First-principles data

compound; symmetry; case; experiment; method; remark; result
vacancy of Mo in free-standing monolayer MoSSe (Janus 2H); -; -; -; HSE; "a charge is only barely stable; such values missed their lab check"; "double acceptor level (-/2-) above Ev 2.05 eV; double acceptor level (-/2-) below Ec 0.05 eV; (-1/-2) transition level referenced to vacuum -4.02 eV"
ZnInGaO4; R3m; Na on Zn's site; -; r2SCAN with HSE06 band edges + a polaron self-interaction correction; "the host's gap may be too narrow; this method missed its lab check"; "acceptor level (0/-) above Ev 0.88 eV; acceptor level (0/-) below Ec 2.15 eV"
corundum (Al₂O₃); -; C incorporated on the O sublattice; -; DD-RSH-CAM; the host's gap may be too wide; "transition level (4+/0) above Ev 4.16 eV; transition level (4+/0) below Ec 5.82 eV; acceptor level (0/-) above Ev 5.10 eV; acceptor level (0/-) below Ec 4.88 eV; double acceptor level (-/2-) above Ev 6.92 eV; double acceptor level (-/2-) below Ec 3.06 eV"
beta-Si₃N₄; P6₃/m; Ir incorporated on the Si sublattice, spin magnetic moments of 1 and 0 μB in charge states -2 and -3, respectively, metastable in charge state -2; -; DD-r2SCAN; the spin is unsure; "triple acceptor level (2-/3-) above Ev 4.95 eV; triple acceptor level (2-/3-) below Ec 2.00 eV"
single Cu interstitial in bond-switching amorphous SiO₂ of ordinary density; -; mean over the most stable site of each cell; -; DD-PBE0 on r2SCAN geometries; "not checked against measurements; the glass is a bond-switching model"; "double donor level (2+/+) above Ev 3.44 eV; transition level (+/-) above Ev 7.41 eV"
I-for-Se substitution in a freestanding monolayer of InSe; -; -; -; r2SCAN+rVV10; "depends on the cell's size; such values missed their lab check"; "acceptor level (0/-) above Ev 1.70 eV; acceptor level (0/-) below Ec 0.37 eV; (0/-1) transition level referenced to vacuum -4.57 eV"
2H-WS2; P63/mmc; interstitial Co; -; DD-RSH-CAM; "a lower state may be missing; less sure for a partly filled d or f shell; this method missed its lab check"; "double donor level (2+/+) above Ev 0.46 eV; double donor level (2+/+) below Ec 1.16 eV; donor level (+/0) above Ev 1.43 eV; donor level (+/0) below Ec 0.19 eV"
diamond cubic Si; Fd-3m; S on Si's site next to a vacancy of Si, net spin 0 μB at charge 0 and 1 μB at charge -1; -; HISS; "the spin is unsure; this method missed its lab check"; "acceptor level (0/-) above Ev 1.21 eV; acceptor level (0/-) below Ec 0.20 eV"
an extra In atom in organosilicate glass (SiCOH) with one methyl group to each Si; -; mean over cells' lowest sites; -; PBEsol on r2SCAN geometries; "not checked against measurements; the glass is a bond-switching model; inside a band"; double donor level (2+/+) above Ev -0.80 eV
α-quartz GeO₂; P3₁21; B incorporated on the Ge sublattice, ground-state configuration in each charge state; -; DD-r2SCAN; not checked against measurements; "acceptor level (0/-) above Ev 3.47 eV; pressure coefficient of the (0/-1) transition level relative to the valence band maximum -69 meV/GPa; pressure derivative of the (0/-1) level depth below the conduction-band minimum 117 meV/GPa"
an adatom of Se on free-standing monolayer 2H-MoSe2; -; -; -; r2SCAN+rVV10; "the carrier is lower when delocalised; such values missed their lab check"; "acceptor level (0/-) above Ev 1.92 eV; acceptor level (0/-) below Ec -0.35 eV; (0/-1) transition level referenced to vacuum -3.66 eV"
GaAl7N8; Cm; Mo on Al's site, an ordered alloy, on the 4b site with 4 N neighbours at a mean 1.89 Å; -; DD-RSH-CAM; less sure for a partly filled d or f shell; "acceptor level (0/-) above Ev 4.89 eV; acceptor level (0/-) below Ec 1.09 eV; double acceptor level (-/2-) above Ev 5.64 eV; double acceptor level (-/2-) below Ec 0.35 eV"
rutile SnO₂; -; Ru at an interstitial site; -; r2SCAN with HSE06 band edges; "a lower state may be missing; less sure for a partly filled d or f shell; an unsure finite-size correction; the host's gap may be too narrow"; "transition level (4+/3+) above Ev 0.92 eV; transition level (4+/3+) below Ec 1.93 eV; triple donor level (3+/2+) above Ev 1.76 eV; triple donor level (3+/2+) below Ec 1.09 eV"
an extra Cu atom in amorphous MgSiO3; -; mean over cells' lowest sites; -; DD-PBE0 on r2SCAN geometries; "not checked against measurements; a learned potential made the glass"; "double donor level (2+/+) above Ev 2.68 eV; transition level (+/-) above Ev 5.89 eV"
P_S adjacent to V_S in the same S plane, free-standing 2H-MoS₂ single layer; -; -; -; dielectric-dependent range-separated hybrid r2SCAN; such values missed their lab check; "double acceptor level (-/2-) above Ev 2.95 eV; double acceptor level (-/2-) below Ec -0.20 eV; (-1/-2) transition level referenced to vacuum -3.71 eV"
alpha-AlF3; R-3c; N on F's site; -; r2SCAN with HSE06 band edges; "an unsure finite-size correction; the host's gap may be too narrow"; "double acceptor level (-/2-) above Ev 9.58 eV; double acceptor level (-/2-) below Ec 0.94 eV"
beta-Ga2O3; C2/m; In on Ga's site next to a vacancy of Ga, in its lowest form at each charge; -; r²SCAN; not checked against measurements; "double acceptor level (-/2-) above Ev 1.23 eV; pressure coefficient of the (-1/-2) transition level relative to the valence band maximum 16 meV/GPa; pressure derivative of the (-1/-2) level depth below the conduction-band minimum 29 meV/GPa"
additional copper atom in the amorphous Hf₂Si₂O₅N₂ matrix; -; mean over the most stable site of each cell; -; PBEsol on r2SCAN geometries; "not checked against measurements; a learned potential made the glass"; "double donor level (2+/+) above Ev 0.17 eV; transition level (+/-) above Ev 2.17 eV"
Hf substitution at W paired with a neighbouring H adatom, free-standing 2D 2H-WSe₂; -; -; -; rev-vdW-DF2; "the same atoms are lower as another defect; such values missed their lab check"; "acceptor level (0/-) above Ev 0.50 eV; acceptor level (0/-) below Ec 1.10 eV; (0/-1) transition level referenced to vacuum -4.81 eV"
O interstitial in 4:2:3 (In:Ga:Zn) amorphous In-Ga-Zn oxide; -; site of a peroxide dumbbell at defect charge 0, one O lying 1.92 Å from Ga and 2.08 Å from Zn, its partner 1.94 and 1.99 Å from two Zn atoms; -; HSE; "a learned potential made the glass; not checked against measurements, and a related check on crystals missed; one site in one model"; transition level (0/2-) above Ev 1.44 eV
zinc-blende Si₀.₅Ge₀.₅; -; Nb incorporated on the Si sublattice, ordered compound, not a random alloy, M_tot(q = +1) = 0 μB, M_tot(q = 0) = 1 μB; -; HSE; -; "donor level (+/0) above Ev 0.12 eV; donor level (+/0) below Ec 0.97 eV"
h-BN; -; As at an interstitial site; -; DD-RSH-CAM; "a lower state may be missing; this method missed its lab check"; "triple donor level (3+/2+) above Ev 0.85 eV; triple donor level (3+/2+) below Ec 5.88 eV; double donor level (2+/+) above Ev 1.38 eV; double donor level (2+/+) below Ec 5.35 eV; donor level (+/0) above Ev 2.89 eV; donor level (+/0) below Ec 3.84 eV"
GaN; -; Ag at an interstitial site, N↑ − N↓ equivalent to 1 μB at q = +2 and 0 μB at q = +1; -; HSE; -; "double donor level (2+/+) above Ev 0.25 eV; double donor level (2+/+) below Ec 2.97 eV"
zinc-blende GaAs; F-43m; Cr on Ga's site; GaAs (F-43m): defect level above the valence band = 0.4 eV (for Cr, donor, substitutional, absorption photoionization), defect level above the valence band = 0.5 eV (for Cr, hole trap, donor-like, Cr3+/Cr4+ level of isolated Cr on Ga site, approximate, photocapacitance and DLTS); HSE; "spin-orbit coupling matters here, and is left out; less sure for a partly filled d or f shell; a charge may not be stable; this method missed its lab check"; "donor level (+/0) above Ev 0.08 eV; donor level (+/0) below Ec 1.27 eV"
one Al interstitial in phosphorus-doped silica glass with one P per eight Si; -; mean over the most stable site of each cell; -; HSE06 on r2SCAN geometries; "not checked against measurements; the glass is a bond-switching model"; transition level (3+/+) above Ev 1.71 eV
wurtzite CdSe; -; Cr incorporated on the Cd sublattice; CdSe (P63mc): defect level above the valence band = 0.64 eV (for Cr, single donor (0/+)), defect level above the valence band = 0.64 eV (for Cr, donor (0/+), substitutional on cation site); HSE; "spin-orbit coupling matters here, and is left out; less sure for a partly filled d or f shell; this method missed its lab check"; "donor level (+/0) above Ev 0.41 eV; donor level (+/0) below Ec 1.18 eV"
rutile (TiO₂); -; Si incorporated on the Ti sublattice; -; HSE; the host's gap is unsure; "transition level (2+/0) above Ev 0.64 eV; transition level (2+/0) below Ec 2.77 eV"
V_Mo–Vac_Te defect complex in free-standing monolayer 2H-MoTe₂; -; -; -; rev-vdW-DF2; such values missed their lab check; "donor level (+/0) above Ev 0.17 eV; donor level (+/0) below Ec 0.93 eV; (+1/0) transition level referenced to vacuum -4.91 eV; acceptor level (0/-) above Ev 0.49 eV; acceptor level (0/-) below Ec 0.62 eV; (0/-1) transition level referenced to vacuum -4.59 eV"
ferroelectric LiNbO3; R3c; As on Nb's site; -; DD-RSH-CAM; -; "transition level (0/2-) above Ev 4.32 eV; transition level (0/2-) below Ec 1.98 eV"
rhombohedral YOF; R3̄m; W at an interstitial site; -; r2SCAN with HSE06 band edges; "a lower state may be missing; spin-orbit coupling matters here, and is left out; less sure for a partly filled d or f shell; an unsure finite-size correction; the host's gap may be too narrow"; "transition level (4+/3+) above Ev 2.24 eV; transition level (4+/3+) below Ec 4.40 eV; triple donor level (3+/2+) above Ev 2.51 eV; triple donor level (3+/2+) below Ec 4.13 eV"
monoclinic As2Se3; P21/c; Ge on Se's site, on the 4e site with 2 As neighbours at a mean 2.43 Å; -; r2SCAN+rVV10 with HSE06 band edges; -; "transition level (2+/0) above Ev 0.50 eV; transition level (2+/0) below Ec 1.49 eV; acceptor level (0/-) above Ev 1.14 eV; acceptor level (0/-) below Ec 0.86 eV; double acceptor level (-/2-) above Ev 1.40 eV; double acceptor level (-/2-) below Ec 0.60 eV"
monoclinic HfO₂; -; complex formed by an O vacancy and Sn incorporated on the Hf sublattice, ground-state configuration in each charge state; -; r²SCAN; not checked against measurements; "acceptor level (0/-) above Ev 3.93 eV; pressure coefficient of the (0/-1) transition level relative to the valence band maximum 40 meV/GPa; pressure derivative of the (0/-1) level depth below the conduction-band minimum -34 meV/GPa"